Computed values

r²SCAN gives YAg3 (I4/mmm, No. 139) an energy of formation of -0.2 eV/atom.